Calculated properties

crystal & system & method & remark & electron-impact TICS at 100 eV [Å²] & electron-impact TICS at 200 eV [Å²] & electron-impact TICS at 500 eV [Å²] & electron-impact TICS at 1000 eV [Å²] \\
\hline
gaseous c-C2H4O & name: ethylene oxide & binary-encounter-Bethe (BEB) theory on G0W0 levels//ωB97X-D3(BJ) & not checked against measurements & 6.72 & 5.53 & 3.34 & 2.05 \\